MnPtAs (space group No. 216)
functional: DFT (PBE)
lowest Γ-point phonon frequency excluding acoustic modes (imaginary reported as negative): 159.3 cm⁻¹

RbSn2PCl6 (space group No. 123), +2.4% (100) biaxial strain
functional: MACE-MPA-0 (machine-learned potential)
strain energy per atom: 6.459 meV atom⁻¹
mean in-plane normal stress in the tension-positive convention: 1.273 GPa

Mg2Pb (space group Fm-3m)
functional: PBE+D3
remark: doubtful
density of electronic states g(E) within roughly 0.2 eV on either side of the Fermi level: 0.102 states/eV per atom

Li2PbGeS4 (space group No. 113)
functional: r2SCAN meta-GGA
density of electronic states g(E) within roughly 0.4 eV on either side of the Fermi level: 0.201 states/eV per atom
ΔE relative to the I-42m configuration: 295.2 meV atom⁻¹

Al3PAs2 (space group No. 44), pressure: 1.5 GPa
functional: DFT (PBEsol)
volume: 21.7 A^3/atom

GeSn7 (space group No. 215), uniaxial strain ε = -1.6% along [110]
functional: optB88-vdW
density of electronic states g(E) within roughly 0.2 eV on either side of the Fermi level: 0.102 states/eV per atom
strain energy per atom: 1.543 meV atom⁻¹
uniaxial stress σ (positive in tension): -0.881 GPa

hexagonal La2O3 (space group No. 164), -1.6% (0001) biaxial strain
functional: HSE06 hybrid DFT
computed direct band gap: 5.403 eV
experiment: La2O3 (C-form, Ia-3): optical gap = 5.6 eV (film, onset of strong absorption, UV absorption edge)

Ba2SrSn3O9 (space group No. 65)
functional: rigid-ion Morse (force field)
K0: 154 GPa